First-principles data

Formula, Space group, System, Functional, Remark, Result, experiment
B1 yttrium nitride, -, (110) in-plane biaxial strain of +1.6%, HSE06 hybrid DFT, without LO-TO splitting, maximum zone-center phonon frequency (no LO-TO splitting) 210 cm^-1, -
Hg₂Pb₂Se₅Sn, R3m, -, PET-MAD-S 1.6 (machine-learned potential), -, heat of formation -0.40 eV/atom, -
hcp krypton, P6₃/mmc, -, r²SCAN+D3(BJ), -, calculated Eg^dir 8.071 eV, "Kr (solid, Fm-3m): band gap = 11.7 eV"
NbF4, I4/mmm, -, rVV10, -, atomic volume 13.4 Å^3/atom, -
As₂CoRh, P3̄m1, -, DFT (PBEsol), without LO-TO splitting, maximum zone-center phonon frequency (no LO-TO splitting) 277 cm^-1, -
Ta4WC4, I4/m, -, r2SCAN meta-GGA, -, density 14.83 g/cm3; average nearest-neighbour interatomic distance 2.147 Å; unit-cell edge length a 6.928 Å; c 4.459 Å; average of the 4 shortest interatomic distances from the W site 2.180 Å, -
C₈H₁₆N₂O₈S₂, P1̄, -1.5% axial strain along [001] at fixed cross-section, HISS, doubtful, directional harmonic mean hole mass ⟨1/mh*⟩⁻¹ 8.256 m0, -
Ag₄MgTi, Cmmm, -, HSE06 hybrid DFT, without LO-TO splitting, maximum zone-center phonon frequency (no LO-TO splitting) 248 cm^-1, -